Formula	System	Method	Density of states within about 0.2 eV of the Fermi level [states/eV per atom]
L10 VIr (101)	17.4 Å thick	r²SCAN	0.663